r2SCAN+rVV10 predicts that YZnInTe3 (Cmcm) has a volume of 30.8 Å³/atom.